First-principles data

gas-phase dissociative ionization e⁻ + ZnCl(OPh) → ZnCl + OPh⁺ + 2 e⁻ by PBE0-D3(BJ)//ωB97X-D3(BJ) (remark: not checked against measurements) -> thermochemical threshold at 0 K 11.45 eV
free-standing (-101) slab of monoclinic (P21/c) HfO<sub>2</sub> with 8 cation layers, at +3% biaxial strain, bare by HSE06 on r²SCAN+rVV10 geometries (remark: not checked against measurements) -> specific surface energy (mean of both faces, relative to the equally strained crystal) 1.3 J/m^2, energy relative to the unstrained bulk monoclinic (P21/c) phase 460.8 meV per cation, bulk energy difference ΔE (equally strained parent crystal minus unstrained monoclinic P21/c) 78.8 meV per cation, abs(E<sub>vac</sub>(top face) − E<sub>vac</sub>(bottom face)) 0.00 eV
CH<sub>3</sub>OH* on ScSi(010) (Sc/Si termination, cell with c < a < b) by RPBE//rev-vdW-DF2 (remark: the same calculation in rev-vdW-DF2 missed its lab check; the program warned about an electronic state) -> adsorption energy E<sub>ads</sub> (negative = bound) -0.49 eV, formation energy referenced to gas-phase CH<sub>4</sub>, H<sub>2</sub>O and H<sub>2</sub> 0.80 eV
gas-phase reaction W2Br10 → 2 WBr5 by PBE0-D3(BJ) (remark: not checked against measurements; spin-orbit coupling is treated only roughly; a ground state's spin is unsure) -> dissociation enthalpy (T = 298 K) 65.9 kJ mol⁻¹, reaction entropy at 298 K and 1 bar 203 J/(mol K)
initially pristine α-Al<sub>2</sub>O<sub>3</sub>(0001) with HBr adsorbed at 10.2 nm⁻², 1.37 nm² cell by r²SCAN+rVV10 (remark: a rebuilt layer, which a real surface needn't reach; from a provisional projection) -> pre-modification mean ICOHP of the back bonds to Al that survive, at surface O that becomes bonded to 1 added H -5.27 eV, post-modification mean ICOHP of surviving back bonds to Al at surface O bonded to 1 added H -4.26 eV
an O vacancy near the interface of amorphous HfO2 on amorphous InGaZnO4, 4.0 Å into the amorphous InGaZnO4 from interface 1, at a site bonded to 3 Ga by HSE (remark: one site in one model; one charge is only metastable; the glass itself may hold the carrier; includes a wider rearrangement of the stack; not converged with the cell's size; a lower structure may be missing; this method missed its lab check; includes rebonding) -> ΔQ (+2/0) 19.4 amu^½ Å
am-InGaZnO<sub>4</sub>, O atom (bonded to 1 In, 1 Ga and 1 Zn; 3.76 Å from the defect) at interstitial H (charge -1; as a hydroxyl; nearest metals Zn at 2.5 Å, Ga at 2.7 Å, Zn at 2.7 Å, In at 2.8 Å and Zn at 2.8 Å) by HSE06 on r²SCAN geometries (remark: such values missed their lab check; a learned potential made the glass; metals trap two of the electrons, and in HSE06 such forms are almost never as stable as charge +1; includes a lasting rearrangement of the glass) -> ¹⁷O quadrupolar coupling constant C_Q 5.94 MHz
ZrN [No. 225], Sn<sub>N</sub> defect, rich limits set by the pure elements or spontaneous vacancies, ignoring other compounds by PBEsol on r²SCAN geometries (remark: not checked against measurements) -> defect formation energy of dissolved Sn, Zr-rich chemical potentials, bulk Sn reference 6.69 eV, defect formation energy of dissolved Sn, N-rich chemical potentials, bulk Sn reference 9.67 eV
cyclo[CCHCHCHCH]* → CHCHCHCHC* on Rh(111) by rev-vdW-DF2 (remark: this method missed its lab check) -> intrinsic activation energy of the surface step, from the adsorbed reactant 0.85 eV
dried a-SiO<sub>2</sub> slab with a free OH coverage of 1.4 nm⁻² and strained Si exposed at the surface, Si atom (in SiH3; bonded to 3 H, and to O of the surface) of reacted SiH4 (split into SiH3 (on O) and H (on Si)), coverage 0.69 per nm² by HSE06 ΔSCF on r²SCAN+rVV10 geometries (remark: its lab check passed, but had no case like this; one small patch, and a learned potential made the glass; the surface is metastable, as it has a lower form; other products may be lower) -> Si 2p3/2 XPS binding energy referred to the vacuum level of the surface before adsorption and calibrated to a single measured peak 107.75 eV, Si 2p3/2 chemical shift referenced to the substrate's own Si 2p3/2 line -1.10 eV
acid–base equilibrium [GaF(H<sub>2</sub>O)<sub>5</sub>]²⁺ ⇌ H⁺ + [GaF(OH)(H<sub>2</sub>O)<sub>4</sub>]⁺ in aqueous medium by DLPNO-CCSD(T)/CBS//B3LYP-D4 plus ωB97M-V/SMD solvation with no outer waters and a literature proton hydration energy (remark: the same calculation in ωB97M-V/SMD missed its lab check; the method's mean absolute error on like measurements is 4.4 log units) -> acid dissociation constant (pKa) at 25 °C -1.7
Li<sub>2</sub>BaSi [No. 59], r2SCAN structure, axes a < c < b by PBEsol + Boltzmann transport with a constant mean free path (remark: the same calculation in r2SCAN missed its lab check; the mean Hall coefficient's sign depends on the scattering that is assumed; so anisotropic that a polycrystal's value can lie far from the mean) -> single-band carrier concentration at 295 K from the absolute value of the mean R<sub>H</sub> 0.599 ×10²² cm⁻³, Hall-effect mobility at 295 K per nm of carrier mean free path 0.881 cm²/Vs